{"compound": "adsorbed CCHCHCCCO on Mo(111)", "method": "rev-vdW-DF2", "shortest bond from adsorbate C to surface Mo [Å]": 2.08, "shortest bond from adsorbate O to surface Mo [Å]": 2.03, "longest C-C bond length within the adsorbate [Å]": 1.46, "C-H bond length within the adsorbate [Å]": 1.10, "C-O bond length within the adsorbate [Å]": 1.35}